Calculated properties

## tetragonal Na2PbGeS4 (#121)
DFT-PBEsol results
remark: doubtful
average electron effective mass: 0.47 mₑ

## orthorhombic silicon carbide (SiC) (#65), at 9 GPa
GFN1-xTB (tight binding) results
calculated VBM–CBM gap: 0.00 eV
lab value: SiC (4H) at ambient pressure: band gap = 3.2 eV (approximate value)

## orthorhombic Hf3RuN4 (#65), keeping the Hf3TiN4 lattice
DFT (r2SCAN) results
mean density of states in a window of roughly ±0.2 eV centred on E_F: 0.605 states/eV per atom

## rhombohedral SrBi2HfO6 (#146), at 4 GPa
DFT (r2SCAN) results
remark: without LO-TO splitting
ω_max(Γ): 647 1/cm